HgCdSTe [R3m] (under biaxial strain of -2% in the (0001) plane) was studied in rev-vdW-DF2, where its wavenumber of the lowest-lying optical phonon at the Brillouin zone centre (negative if imaginary) equals 19.02 cm^-1.
C2H5N7O4 [P21/c] (under 0.5 GPa pressure) was studied in rVV10, where its wavenumber of the lowest-lying optical phonon at the Brillouin zone centre (negative if imaginary) equals 44.73 cm^-1.
Within DFT (PBEsol), MgMoIr2 [P4/mmm] is found to have a wavenumber of the lowest-lying optical phonon at the Brillouin zone centre (negative if imaginary) of 109.3 cm^-1.
Within DFT (PBEsol), ScTiRuIn [P4mm] is found to have a wavenumber of the lowest-lying optical phonon at the Brillouin zone centre (negative if imaginary) of 109.5 cm^-1.
C8H12O4 [P-1] (under 4 GPa pressure) was studied in PET-OMat-S+D3(BJ) (machine-learned potential), where its wavenumber of the lowest-lying optical phonon at the Brillouin zone centre (negative if imaginary) equals 113.3 cm^-1.
Within PET-OMat-S (machine-learned potential), BaAgGa6 [P4/mmm] is found to have a wavenumber of the lowest-lying optical phonon at the Brillouin zone centre (negative if imaginary) of 12.25 cm^-1.
Within DFT (PBEsol), SrEu3Mg4 [P4/mmm] is found to have a wavenumber of the lowest-lying optical phonon at the Brillouin zone centre (negative if imaginary) of 35.60 cm^-1.
Within PET-OMAD-S (machine-learned potential), PbCd4Se5 [I-4] is found to have a wavenumber of the lowest-lying optical phonon at the Brillouin zone centre (negative if imaginary) of 31.86 cm^-1.
Within DFT (PBEsol), Sb4N6Se [Pnnm] (remark: doubtful: it relaxed to a cell whose proportions differ from the given one's by over 8%) is found to have a wavenumber of the lowest-lying optical phonon at the Brillouin zone centre (negative if imaginary) of -156.7 cm^-1.
Ta2NbAl5 [I4/mmm] was studied in DFT (PBEsol), where its wavenumber of the lowest-lying optical phonon at the Brillouin zone centre (negative if imaginary) equals 115.7 cm^-1.
NaBaCdP [P4/nmm] was studied in DFT (PBEsol), where its wavenumber of the lowest-lying optical phonon at the Brillouin zone centre (negative if imaginary) equals 30.91 cm^-1.
Mo3Co3Pt2 [Pmm2] was studied in EAM (force field), where its wavenumber of the lowest-lying optical phonon at the Brillouin zone centre (negative if imaginary) equals 53.57 cm^-1.
Within SG4, CdInAsTe [R3m] is found to have a wavenumber of the lowest-lying optical phonon at the Brillouin zone centre (negative if imaginary) of 31.80 cm^-1.
Within HSE06 hybrid DFT, Ti5Pt4Au [P4/mmm] is found to have a wavenumber of the lowest-lying optical phonon at the Brillouin zone centre (negative if imaginary) of 44.16 cm^-1.
Sc4IrCu2Zn [R-3m] was studied in PET-OMAD-S (machine-learned potential), where its wavenumber of the lowest-lying optical phonon at the Brillouin zone centre (negative if imaginary) equals 82.27 cm^-1.
Within PET-OMAD-S (machine-learned potential), Hf3ScBi2As2 [P3m1] is found to have a wavenumber of the lowest-lying optical phonon at the Brillouin zone centre (negative if imaginary) of 61.56 cm^-1.